Calculated properties

Task: estimate the r2SCAN result for an ordered alloy with tin at a site fraction x = 1/8 on the gallium sublattice of GaAs (space group F$\bar{4}$3m, cubic) (F$\bar{4}$3m Ga$_{7}$SnAs$_{8}$ cell, zero net charge, [111] tensile loading, transverse and shear stresses relaxed).
Answer: volume strain ε$_{V}$ in tension at ε = 1% 0.4 %, volume strain ε$_{V}$ in tension at ε = 2.5% 1.1 %, volume strain ε$_{V}$ in tension at ε = 5% 2.5 %, volume strain ε$_{V}$ in tension at ε = 7.5% 4.1 %, volume strain ε$_{V}$ in tension at ε = 10% 5.9 % and volume strain ε$_{V}$ in tension at ε = 12.5% 7.7 %

Task: estimate the r2SCAN result for RuO$_{2}$ (space group P4$_{2}$/mnm, tetragonal) (rutile-type structure, uniaxial tension along [100], other stresses relaxed) (remark: run without spin, though a magnetic state lies lower at the highest stress; past the first instability in r2SCAN).
Answer: volume strain ε$_{V}$ in tension at ε = 32.5% 6.7 %

Q: What does r2SCAN give for ZrSi$_{2}$ (space group Cmcm, orthorhombic) (C49 (axes c < a < b), (010)-plane shear along [100], relaxed shear with all other stresses zero)?
A: The ΔV/V$_{0}$ at shear strain γ = 1.4% is 0.0 %, the ΔV/V$_{0}$ at shear strain γ = 3.5% is 0.1 %, the ΔV/V$_{0}$ at shear strain γ = 7% is 0.6 %, the ΔV/V$_{0}$ at shear strain γ = 10.5% is 1.3 %, the ΔV/V$_{0}$ at shear strain γ = 14% is 2.3 % and the ΔV/V$_{0}$ at shear strain γ = 17.5% is 3.4 %.

Task: estimate the r2SCAN result for BAs (space group F$\bar{4}$3m, cubic) (compressive loading in the [110] direction, uniaxial stress state).
Answer: relative volume change at 22% compressive strain -12.2 %